Task: estimate the MACE-MPA-0 (machine-learned potential) result for ordered Cd0.25Hg0.5Mg0.25Te (space group I-4).
Answer: elastic constant C44 19.24 GPa, Poisson's ratio (Hill average) 0.330, longitudinal speed of sound in a polycrystal 2.971 km/s, transverse speed of sound in a polycrystal 1.495 km/s and elastic Debye temperature 150.7 K